Simulation summary

We ran r2SCAN on Ni4Pr3Ge4 in Immm and found that its unscreened plasma frequency is 3.47 eV, its v_F,rms is 3.55 ×10⁵ m/s, its λ × ρ_0 is 15.4 ×10⁻¹⁶ Ω m², its lowest plasma frequency ω_p is 2.89 eV, its largest principal plasma frequency is 3.75 eV and its electrical resistivity times electron mean free path (ρ·λ) for transport along the best axis is 12.8 ×10⁻¹⁶ Ω m².
We ran r2SCAN on Sn4Ir3RhSr2 in P-4m2 and found that its unscreened plasma frequency is 3.46 eV, its v_F,rms is 4.67 ×10⁵ m/s, its λ × ρ_0 is 20.8 ×10⁻¹⁶ Ω m², its lowest plasma frequency ω_p is 1.90 eV, its largest principal plasma frequency is 4.02 eV and its electrical resistivity times electron mean free path (ρ·λ) for transport along the best axis is 15.5 ×10⁻¹⁶ Ω m².
We ran r2SCAN on AlMg3Ca6 in P21/m and found that its unscreened plasma frequency is 2.50 eV, its v_F,rms is 3.30 ×10⁵ m/s, its λ × ρ_0 is 28.6 ×10⁻¹⁶ Ω m², its lowest plasma frequency ω_p is 2.18 eV, its largest principal plasma frequency is 2.69 eV and its electrical resistivity times electron mean free path (ρ·λ) for transport along the best axis is 24.6 ×10⁻¹⁶ Ω m².
We ran r2SCAN on Pt3Ni3Cr2 in Pmmm and found that its unscreened plasma frequency is 4.36 eV, its v_F,rms is 2.88 ×10⁵ m/s, its λ × ρ_0 is 9.14 ×10⁻¹⁶ Ω m², its lowest plasma frequency ω_p is 3.64 eV, its largest principal plasma frequency is 4.72 eV and its electrical resistivity times electron mean free path (ρ·λ) for transport along the best axis is 7.94 ×10⁻¹⁶ Ω m².
When CaAgAuSn in F-43m is calculated with r2SCAN, the unscreened plasma frequency is 5.69 eV, the v_F,rms is 10.1 ×10⁵ m/s and the λ × ρ_0 is 15.8 ×10⁻¹⁶ Ω m².
When AlPtGe in F-43m is calculated with r2SCAN, the unscreened plasma frequency is 7.01 eV, the v_F,rms is 9.90 ×10⁵ m/s and the λ × ρ_0 is 10.6 ×10⁻¹⁶ Ω m².
We ran r2SCAN on Ga3InAu4Y2 in P-4m2 and found that its unscreened plasma frequency is 5.49 eV, its v_F,rms is 7.42 ×10⁵ m/s, its λ × ρ_0 is 12.9 ×10⁻¹⁶ Ω m², its lowest plasma frequency ω_p is 5.26 eV, its largest principal plasma frequency is 5.60 eV and its electrical resistivity times electron mean free path (ρ·λ) for transport along the best axis is 12.2 ×10⁻¹⁶ Ω m².
We ran r2SCAN on Pt3IrLa2Ge4 in P-4m2 and found that its unscreened plasma frequency is 3.83 eV, its v_F,rms is 4.30 ×10⁵ m/s, its λ × ρ_0 is 15.3 ×10⁻¹⁶ Ω m², its lowest plasma frequency ω_p is 1.88 eV, its largest principal plasma frequency is 4.49 eV and its electrical resistivity times electron mean free path (ρ·λ) for transport along the best axis is 11.2 ×10⁻¹⁶ Ω m².